crystal & space group & case & method & remark & result \\
\hline
OsAl & Pm-3m, cubic & vacancy-mediated migration of W, from substitutional W on the Os sublattice plus an Os vacancy, the most stable pair having W on an Al site & r2SCAN & - & QTAIM charge of W in the ground-state configuration 0.72 e; W magnetic moment in the lowest-energy configuration 0 μ_B; relaxation volume in the lowest-energy state 3.2 Å^3; closest W-Os contact in the lowest-energy structure 2.54 Å; closest W-Al contact in the lowest-energy structure 2.72 Å \\
VN & P-6m2 & added W atom, having taken the site of one V, which it pushed off & r2SCAN & - & q$_{Bader}$(W) 1.67 e; atomic magnetic moment of tungsten 0 μ_B; relaxation volume ΔV$_{rel}$ 22.7 Å^3; closest W-N contact 2.06 Å; closest W-V contact 2.67 Å \\
Si$_{0.5}$Ge$_{0.5}$(100) with all dimers as OH–Si–Ge–H, alternating in orientation along the row & - & W atom (in F5W; bonded to 5 F, and to O of the surface) of the adsorbed product of the step O-H* + WF6 → O-WF5* + HF, surface concentration Γ = 0.82 nm⁻² & r2SCAN on r2SCAN+rVV10 geometries & one random arrangement of the alloy; the product may have lower forms & Bader effective charge of tungsten in the ground state 3.31 e \\
clean W(110) surface & - & surface W atom (bonded to 10 W, and to Cl and Al of the adsorbate; 0.1 Å above the adsorbate-free surface's top heavy atom) beside intact adsorbed AlMe2Cl, surface concentration Γ = 0.88 nm⁻² & r2SCAN on r2SCAN+rVV10 geometries & at best metastable, as a reacted form is lower & Bader effective charge of tungsten in the ground state 0.15 e; Bader charge on W in the core-hole state, including the charge of the hole -0.44 e \\
an extra W atom in amorphous Si4O5N2 & - & charge 0, mean over cells & r2SCAN & a learned potential made the glass & Bader charge of W at the start of migration 1.04 e; initial-state total magnetic moment for migration 3 μ_B; distance between W and the closest neighboring atom in the initial configuration for migration 1.98 Å; initial-state strain energy of the glass matrix for migration 4.79 eV \\
HfO$_{2}$(001) (monoclinic, clean surface) & - & W atom (bonded to 6 F, and to O of the surface) of intact adsorbed WF6, surface concentration Γ = 0.95 nm⁻² & r2SCAN on r2SCAN+rVV10 geometries & the surface is metastable, as it has a lower form; at best metastable, as a reacted form is lower; a bond of the surface opens; less sure, as electrons probably drifted into a level that the hole pulls down & Bader charge on W in the core-hole state, including the charge of the hole 3.05 e; Bader electrons gained by the adsorbate upon core-hole creation (overestimates the charge transfer) 0.64 \\